Computed values

compound	symmetry	case	functional	result
rock-salt RbH	-	-	DFT (r2SCAN)	magnetization M 0.0 Bohr magnetons per atom
monoclinic Pd5BH4	No. 12	-	DFT (r2SCAN)	G-modulus 30 GPa; Young's modulus E 84 GPa
monoclinic CaAlO(BO3)	No. 15	-	hybrid DFT (HSE06)	computed electronic band gap 6.5 eV
L-SbOF	-	-	DFT (r2SCAN)	static dielectric constant ε0 in the Fröhlich polaron model 20.5
Cd2Si3Se8	P-4	-	HISS	computed Eg (HISS) 3.24 eV; computed difference between the lowest direct and fundamental band gaps (E_dir − Eg) in HISS 0.00 eV
rhombohedral TlSc2InTe3Se	No. 160	-	DFT (r2SCAN)	magnetization M 0.0 Bohr magnetons per atom
Fe2Co2NiAl	P-3m1	-	DFT (r2SCAN)	volume 12 Å^3/atom
rhombohedral Tl2InTaS2	No. 160	-	r2SCAN+rVV10	theoretical density 9.03 g cm⁻³; formation energy with respect to competing phases 42 meV/atom; cohesive energy 4.29 eV/atom; Fermi-level density of states 0.34 per eV per atom
tetragonal Li4RhH4	No. 87	spin-orbit: if heavy	anisotropic Eliashberg theory in r2SCAN	r2SCAN superconducting critical temperature from the anisotropic Eliashberg equations with any spin–orbit coupling (SOC) correction applied 0.1 K
Sc7Si12	P6/m	-	DFT-PBEsol	compression modulus 103 GPa
rhombohedral CdAlSbTe	No. 160	temperature: 600, bands: hse06, doping: 19	r2SCAN's bands fitted to HSE06's (with spin-orbit coupling)	HSE06+SOC band gap of the bands used (negative for band overlap) 1.52 eV
cubic Ca2TlIn	No. 225	-	DFT (r2SCAN)	theoretical density 5.80 g cm⁻³; formation energy with respect to competing phases 6 meV/atom; cohesive energy 2.71 eV/atom; Fermi-level density of states 0.43 per eV per atom